Formula; Space group; System; Functional; Result
MoMnAs; P-43m, no. 215; uniaxial strain ∥ [110]: -0.75%; SG4; "electronic density of states near the Fermi level (within about 0.4 eV) 0.470 states/eV per atom; strain energy 0.536 meV/atom; uniaxial stress σ (positive in tension) -1.471 GPa"
WV2O6; C2; spins ferromagnetic; r²SCAN; magnetic moment per atom 0.44 Bohr magnetons per atom
Mg5Ag6Cd; Immm; -; PET-MAD-S 1.6 (machine-learned potential); "polycrystalline shear modulus in the Voigt-Reuss-Hill approximation 28.57 GPa; VRH Young's modulus 75.13 GPa; Poisson's ratio (Voigt–Reuss–Hill average) 0.315; aggregate compressional wave velocity VP 3.962 km s⁻¹; S-wave velocity of the polycrystalline material 2.060 km s⁻¹; Debye temperature from elastic constants 261.4 K"
W5Al; C2/m, no. 12; -; r²SCAN; Debye temperature from elastic constants 371.0 K